First-principles data

Calculations on a surface O atom (bonded to 2 Hf, and to Al of the adsorbate; 0.1 Å above the adsorbate-free surface's top heavy atom) beside intact adsorbed AlMe2Cl on bare monoclinic HfO2(001) (coverage 0.95 per nm²) with PBEsol ΔSCF on r²SCAN+rVV10 geometries (remark: its lab check passed, but had no case like this; the surface is metastable, as it has a lower form; a bond of the surface opens) yield a core-level O 1s binding energy (from the vacuum level of the adsorbate-free surface, calibrated to one measured line) of 536.22 eV and a core-level O 1s binding-energy shift (relative to the substrate's own line) of 0.03 eV.